Calculations on ZnTeO4 (P2/c) (on the lattice of ZnWO4) with HSE06 (remark: without LO-TO splitting) yield a top optical phonon of 807 cm⁻¹.
Calculations on BaMo2O4 (I41/amd) (on the lattice of CaMo2O4) with PBEsol (remark: without LO-TO splitting) yield a top optical phonon of 698 cm⁻¹.